We ran r2SCAN molecular dynamics on one impact of a neutral 5 eV O atom on free monolayer of h-BN (incident along the normal, on a line that passes 0.71 Å from B at the top and 0.73 Å from N at the top, slab at 0 K, at the moment of the greatest force on the projectile) (remark: the total energy wasn't well conserved; one trajectory, not a mean) and found that its projectile's kinetic energy is 2.00 eV.
When one impact of a neutral 50 eV Ar atom on clean (-111) surface of monoclinic HfO2 (tilted 30° from normal incidence, impact parameter 1.97 Å relative to O 1.0 Å under the top and 0.48 Å relative to Hf 1.5 Å under the top, 0 K, depth referenced to the highest host atom (negative above)) is calculated with r2SCAN molecular dynamics (remark: one trajectory, not a mean), the projectile KE after 27.9 fs is 9.46 eV, the projectile KE after 40.9 fs is 26.64 eV, the projectile KE after 52.3 fs is 27.01 eV, the projectile KE after 58 fs is 26.97 eV and the projectile KE after 69.4 fs is 26.93 eV.
When one impact of a neutral 5 eV H atom on pristine Ru(0001) (target at 0 K, bombarded at normal incidence, line of incidence 0.77 Å from Ru in the surface plane and 1.30 Å from Ru 2.0 Å beneath it, depth zero at the highest host atom, negative on the vacuum side) is calculated with r2SCAN molecular dynamics (remark: one trajectory, not a mean; leaves out the loss to the electrons, which may be larger), the projectile KE after 11.6 fs is 6.95 eV, the projectile KE after 15 fs is 6.76 eV, the projectile KE after 18.4 fs is 7.09 eV, the projectile KE after 24.1 fs is 5.20 eV and the projectile KE after 28.1 fs is 4.94 eV.
When one impact of a neutral 50 eV Ar atom on β-Si3N4(0001) carrying 6.0 nm⁻² F and 6.0 nm⁻² NH (0° off-normal, 0 K slab, initial line of flight 0.15 Å from H (0.7 Å above z = 0) and 0.52 Å from N (0.2 Å below), depth z positive into the slab from the outermost host atom) is calculated with r2SCAN molecular dynamics (remark: one trajectory, not a mean), the projectile KE after 24.1 fs is 17.94 eV, the projectile KE after 31.7 fs is 11.37 eV, the projectile KE after 76.2 fs is 0.61 eV, the projectile KE after 139 fs is 2.51 eV, the projectile KE after 185.4 fs is 4.07 eV and the projectile KE after 212.6 fs is 4.15 eV.
We ran r2SCAN molecular dynamics on one impact of a neutral 50 eV Ar atom on bare TiN(100) (incident at 30° from the normal, on a line that passes 0.06 Å from N at the top and 1.98 Å from Ti 0.2 Å below the top, slab at 0 K, depths below the host's highest atom, negative above it) (remark: one trajectory, not a mean) and found that its projectile KE after 0.8 fs is 50.03 eV, its projectile KE after 5 fs is 49.99 eV, its projectile KE after 9.2 fs is 49.93 eV, its projectile KE after 13.4 fs is 49.47 eV, its projectile KE after 17.6 fs is 46.54 eV and its projectile KE after 22.1 fs is 36.40 eV.
When one impact of a neutral 5 eV O atom on pristine Cu(111) (normal incidence, impact parameters 0.71 and 1.90 Å to two top-layer Cu atoms, slab at 0 K, depth measured from the topmost host atom, positive inward) is calculated with r2SCAN molecular dynamics (remark: the total energy wasn't well conserved; one trajectory, not a mean), the projectile KE after 40.4 fs is 5.55 eV, the projectile KE after 47.9 fs is 5.72 eV, the projectile KE after 89.8 fs is 4.71 eV, the projectile KE after 133.6 fs is 3.35 eV, the projectile KE after 184.5 fs is 4.55 eV and the projectile KE after 271 fs is 0.45 eV.
When one impact of a neutral 50 eV Ar atom on pristine Mo(110) (target at 0 K, bombarded at 55° to the normal, line of incidence 1.26 and 1.00 Å from two Mo atoms in the top surface plane, depth zero at the highest host atom, negative on the vacuum side) is calculated with r2SCAN molecular dynamics (remark: one trajectory, not a mean), the projectile KE after 78.8 fs is 30.16 eV.
We ran r2SCAN molecular dynamics on one impact of a neutral 50 eV Ar atom on hydroxylated α-Al2O3(0001) with 15.3 bridging OH per nm² (incident at 0° to the surface normal, trajectory 1.44 Å from H (height 0.8 Å above the top) and 0.95 Å from a top-level O, 0 K slab, snapshot at peak projectile force) (remark: the total energy wasn't well conserved; one trajectory, not a mean) and found that its projectile's kinetic energy is 32.80 eV.